We ran r²SCAN on VN (space group Fm-3m) (in shear on (001) along [110], other stresses relaxed) (remark: in r2SCAN the structure is unstable, or nearly so, even before it's strained; run without spin, though a magnetic state lies lower at the highest stress) and found that its volume strain ε_V under 21% applied shear strain is 0.0 %, its volume strain ε_V under 24.5% applied shear strain is 0.0 %, its volume strain ε_V under 28% applied shear strain is 0.1 %, its volume strain ε_V under 31.5% applied shear strain is 0.3 %, its volume strain ε_V under 35% applied shear strain is 0.7 % and its volume strain ε_V under 38.5% applied shear strain is 1.5 %.
We ran BEEF-vdW on rev-vdW-DF2 geometries on an ordered monolayer of the thiol C6H5F9S (R-SH → RS* + H*, R = 1H,1H,2H,2H-perfluorohexyl, H* on a surface anion) on bare rutile TiO₂(110) (2.61 molecules per nm², 1 per cell) (remark: not checked against measurements; sensitive to the slab's thickness) and found that its energy of reaction per attached molecule starting from the unfunctionalised substrate and the gas (negative if downhill) is -0.94 eV.
When the Cl_O–Sr_Zr complex in m-zirconium oxide (charge -2, spin 1/2, on the O site with 3 Zr at a mean 2.09 Å, about C1 symmetry, nucleus: Zr with 7 O at 2.06 to 2.30 Å, 3.09 Å from the atom with the most spin) is calculated with PBEsol on HSE06 geometries (remark: hardly checked against measurements for such a metal; the orbital term is left out, and may be large; the isotropic part lacks core polarization), the Zr-91 spin-dipolar hyperfine constant A_dip (A∥ = A_iso + 2A_dip) is -7.38 MHz.
We ran r²SCAN ΔSCF on the Ga_Al–Ge_Al complex in α-aluminium oxide (charge -1, atom: Ge with 6 O at 2.07 to 2.30 Å, part of the defect) (remark: such values missed their lab check) and found that its Ge 2p XPS chemical shift vs. Ge on the Al site (q = +1) is -3.10 eV, its initial-state component of the Ge 2p XPS chemical shift, referenced to germanium substituting for aluminum in the +1 charge state is -3.00 eV and its final-state component of the Ge 2p CLS (vs. Ge_Al with q = +1) is -0.10 eV.
When the 60 Ga atoms in a-GaZnO (Ga:Zn = 5:1) (defect-free, quenched sample 7) is calculated with r²SCAN (remark: such values missed their lab check; a learned potential made the glass), the avg. ⁷¹Ga QCC magnitude (C_Q, all sites) is 16.8 MHz, the magnitude of the ⁷¹Ga quadrupole coupling constant C_Q averaged over the 41 atoms with 4 O nearest neighbors is 16.3 MHz, the magnitude of the ⁷¹Ga quadrupole coupling constant C_Q averaged over the 16 atoms with 5 O nearest neighbors is 17.3 MHz and the magnitude of the ⁷¹Ga quadrupole coupling constant C_Q averaged over the 3 atoms with 6 O nearest neighbors is 21.9 MHz.
When gaseous InMe2(acac) (name: (acetylacetonato)dimethylindium) is calculated with G0W0@ωB97X-D3(BJ)//ωB97X-D3(BJ) (remark: not checked against measurements), the E_B of occupied level 2 (numbered from the HOMO, degenerate levels grouped) is 9.5 eV, the E_B of occupied level 3 (numbered from the HOMO, degenerate levels grouped) is 9.9 eV, the E_B of occupied level 4 (numbered from the HOMO, degenerate levels grouped) is 10.3 eV, the E_B of occupied level 5 (numbered from the HOMO, degenerate levels grouped) is 11.9 eV, the E_B of occupied level 6 (numbered from the HOMO, degenerate levels grouped) is 12.4 eV and the E_B of occupied level 7 (numbered from the HOMO, degenerate levels grouped) is 13.1 eV.
We ran GGA-PBEsol on the band of the rock of CH3 bonded to Al (the 2nd highest in wavenumber of 4 such; one mode per cell) at the reacting site before the step AlMe2* → AlMe* + Me* (earlier: AlMe3 monomer dissociates at its bond to Me) on adsorbate-free amorphous InGaZnO₄ (1.2 nm² cell) (remark: not checked against measurements; one small patch, and a learned potential made the glass; rough, from few k-points) and found that its infrared intensity per cell, sum of the two in-plane polarizations is 510 km/mol.
When F⁻ attack on a Si(OH)₃-Ge(GeH₃)₃ cluster representing SiGe with Si–Ge bond rupture in aqueous medium (3 further explicit waters, etchant at 1 mol/L, associative path) is calculated with ωB97M-V/SMD//B3LYP-D4 (remark: this method missed its lab check), the ΔE_el(separated reactants → reactant complex) is -63.1 kJ mol⁻¹, the relative electronic energy of TS1 (Si–F bond forming, separated reactants = 0) is -45.1 kJ mol⁻¹, the electronic energy of adduct IM1 with respect to the separated reactants is -64.2 kJ mol⁻¹, the electronic energy of TS2 (Si-Ge bond cleavage) relative to the separated reactants is -54.6 kJ mol⁻¹, the INT2 electronic energy relative to infinitely separated reactants (bond broken, new substituent on the central atom) is -95.8 kJ mol⁻¹ and the electronic energy of TS3 (H transfer) relative to the separated reactants is -56.1 kJ mol⁻¹.
We ran r²SCAN+rVV10 on r²SCAN geometries on W_i in a-SiN:H ([H] = 20 at.%) (charge +4, Fermi level at mid-gap, mean over cells' lowest sites) (remark: not checked against measurements; the glass is a bond-switching model; the guest binds to a flaw of the glass in some cells) and found that its solution energy referenced to bulk W is 8.60 eV and its solution energy relative to a free W atom is 0.25 eV.
We ran r²SCAN on a Ga atom (bonded to 4 O; 3.26 Å from the defect) at an O vacancy with two H 3.5 and 4.1 Å away (charge 0; as two H on metals; the missing O was bonded to 1 In and 2 Ga; the metals nearest to the vacant site are Ga at 2.0 Å, In at 2.0 Å, Ga at 2.3 Å, In at 3.0 Å and In at 3.5 Å) in amorphous In-Ga oxide (In:Ga = 1:2) (remark: not checked against measurements; a learned potential made the glass; with the core hole its sign may differ) and found that its initial-state gallium 1s core-electron binding energy minus its mean value in the film without defects is 0.32 eV and its initial-state ΔBE(Ga 1s) vs. the same atom without the defect is 0.04 eV.
When atomic H on Si-terminated tetragonal WSi₂(112) with 4.0 N(CH₃)₂ per nm² preadsorbed (1.24 nm² cell) is calculated with RPBE//rev-vdW-DF2 (remark: the same calculation in rev-vdW-DF2 missed its lab check on clean surfaces), the formation energy w.r.t. H₂ gas is -0.37 eV and the change in adsorption energy relative to the clean surface (positive = weaker binding) is 0.15 eV.
We ran HISS on interstitial oxygen near the SiO₂/Si(001) heterointerface (1.3 Å into the Si from interface 1, bonded to 2 Si at charge 0, Fermi level at the VBM of Si, against O2 molecules) (remark: one site in one model; the defect moves or rebonds away from this site; not checked against measurements) and found that its formation energy (q = 0) is -4.36 eV.
We ran harmonic transition-state theory on r²SCAN+rVV10//rev-vdW-DF2 on the elementary step Rh(CH₂CHCH₂)(CO)₂* + * → Rh(CH₂CHCH)(CO)₂* + H* on Rh(100) (remark: the same calculation in rev-vdW-DF2 missed its lab check on barriers; it probably has a faster way to split) and found that its log10 of the forward rate constant in s⁻¹ at 200 °C is 10.5, its log10 of the forward rate constant in s⁻¹ at 300 °C is 11.0, its log10 of the forward rate constant in s⁻¹ at 400 °C is 11.3, its log10 of the reverse reaction rate per site in s⁻¹ at unit coverages and 300 °C is 7.1 and its log₁₀ of the surface reaction probability per collision from the gas phase at 300 °C is 0.0.
When the B_C–O_C complex in carbon (C) (space group Fd-3m, No. 227) (charge -2, spin 1/2, about C1 symmetry, nucleus: C with 4 C at 1.47 to 1.55 Å, 1.47 Å from the atom with the most spin, the higher in isotropic coupling's size of 2 such) is calculated with r²SCAN on HSE06 geometries (remark: in a test radical the isotropic part was over 25% off the all-electron value), the isotropic ¹³C hyperfine coupling constant is -27.2 MHz and the ¹³C anisotropic hyperfine parameter b (A∥ = a + 2b) is 1.05 MHz.
We ran RPBE//rev-vdW-DF2 on the gas-to-solid reaction Mo(N(CH₃)₂)4(g) + 2 SiH₃CH₃(g) → MoSi₂(s) + 4 CH₃NCH₂(g) + 5 H₂(g) + 2 CH₃(g) (remark: this method missed its lab check, putting depositions too far uphill) and found that its ΔE_elec of reaction is 5.04 eV, its free energy of reaction, ΔG_r, at 200 °C and a partial pressure of 1 bar for each gas is -1.10 eV, its free energy of reaction, ΔG_r, at 300 °C and a partial pressure of 1 bar for each gas is -2.17 eV and its free energy of reaction, ΔG_r, at 400 °C and a partial pressure of 1 bar for each gas is -3.25 eV.
We ran r²SCAN on a Ga atom (neighbours O at 1.84, 1.85, 1.86 and 1.88 Å; nearest metal Ga at 3.16 Å; 2.27 Å from the defect) at an O vacancy (charge +2; the missing O was bonded to 1 In and 2 Ga; nearest metals Ga at 1.9 Å, In at 2.2 Å, Ga at 2.3 Å, Ga at 3.2 Å and Ga at 3.3 Å) in a-InGaO (In:Ga = 1:5) (remark: not checked against measurements; a learned potential made the glass; without the cell's charged background, about 0.2 eV higher per unit of positive charge; with the core hole its sign may differ) and found that its initial-state gallium 1s core-electron binding energy minus its mean value in the film without defects is 0.58 eV and its initial-state ΔBE(Ga 1s) vs. the same atom without the defect is 0.44 eV.
When ZrCl₄ adsorbed on unpassivated 4H-SiC(11-20) (coverage 0.93 per nm², intact) is calculated with HSE06-D3//r²SCAN+rVV10 (remark: the same calculation in r2SCAN+rVV10 missed its lab check), the electronic adsorption energy ΔE_ads, exothermic negative is -3.57 eV.
When B on Si's site next to N on O's site in HfSiO4 (space group I41/amd) (charge +3, spin 1/2, about C1 symmetry, nucleus: Si with 4 O at 1.62 to 1.64 Å, 3.06 Å from the atom with the most spin) is calculated with HSE, the spin-up minus spin-down electron count in the atom's Voronoi cell is 0.001 electrons.
When the reaction Ru(Me-amd)2(CO)2* + O* → Ru(CH3NC(CH3)NCH2)(Me-amd)(CO)2* + OH* on Ru(0001) precovered with 7.5 O per nm² (1.59 nm² cell, Me-amd: N,N'-dimethylacetamidinate) is calculated with harmonic transition-state theory on r²SCAN+rVV10//rev-vdW-DF2 (remark: the same calculation in rev-vdW-DF2 missed its lab check on clean surfaces' barriers; may be too fast, as any rise to the separated fragments isn't counted), the log10 k_fwd (s⁻¹ per site, unit coverages) at 200 °C is -3.6, the log10 k_fwd (s⁻¹ per site, unit coverages) at 300 °C is -0.8 and the log10 k_fwd (s⁻¹ per site, unit coverages) at 400 °C is 1.2.
When H_i near the SiO₂/Si₀.₅Ge₀.₅(001) interface, Si₀.₅Ge₀.₅ coherently strained to Si (0.6 Å into the amorphous SiO2 from interface 1, bonded to 1 Si at charge +1, bonded to 1 Si at charge -1, Fermi level at the VBM of Si0.5Ge0.5, against H2 molecules) is calculated with HISS (remark: one site in one model; includes a wider rearrangement of the stack; its rebonding leaves an atom further out short of a bond; not checked against measurements), the formation energy (q = 0) is 0.30 eV and the formation energy (q = -1) is 1.31 eV.
We ran HSE06 on r²SCAN geometries on an O atom (bonded to 4 In; 3.50 Å from the defect) at interstitial H (charge +1; as a hydroxyl; nearest metals In at 2.6 Å, In at 2.7 Å, In at 2.7 Å, In at 2.8 Å and In at 2.8 Å) in a-InZnO (In:Zn = 5:1) (remark: such values missed their lab check; a learned potential made the glass) and found that its ¹⁷O NMR quadrupolar coupling parameter C_Q is -2.58 MHz.
When the reaction Ga-N-H* + TiCl4 → Ga-N-TiCl3* + HCl (next cycle's ligand exchange; following N-H* + GaMe3 → N-GaMe2* + CH4 and then N-GaMe2* + NH3 → N-GaMe(NH2)* + CH4 and then N-GaMe(NH2)* + NH3 → N-Ga(NH2)2* + CH4; the grafted Ga is bonded to one N and one NH2 of the surface) on β-Si₃N₄(0001) (NH₂: 6.0/nm², NH: 6.0/nm²) (1.50 nm² cell) is calculated with HSE06-D3(BJ)//r²SCAN+rVV10 with a ωB97M-V cluster correction (remark: not checked against measurements), the adsorption energy prior to reaction (negative values indicate binding) is -2.20 eV, the reaction energy after byproduct desorption, relative to the separated reactants is -0.33 eV, the ΔE (separated reactants → adsorbed products, before desorption) is -1.32 eV and the energy change on desorption of the product molecule (adsorbed → gas) is 1.00 eV.
When Nb_3 cluster on monolayer MoTe₂ (unreacted with the surface) is calculated with rev-vdW-DF2 (remark: the same calculation in r2SCAN+rVV10 missed its lab check; the program warned about an electronic state; the heaped form may be barely stable, or a saddle), the energy of the heaped or upright form relative to the flat-lying form is 0.85 eV.
When Co_B in c-boron nitride (charge -1, spin 3/2, about Td symmetry, nucleus: B with 4 N at 1.56 to 1.57 Å, 3.61 Å from the atom with the most spin, mean of 6 alike) is calculated with DD-PBE0 on HSE06 geometries, the ¹¹B Fermi contact term A_iso is -0.09 MHz, the A_dip(¹¹B) (A∥ = A_iso + 2A_dip) is 0.52 MHz, the e²qQ/h for ¹¹B is -0.17 MHz and the spin-up minus spin-down electron count in the atom's Voronoi cell is 0.000 electrons.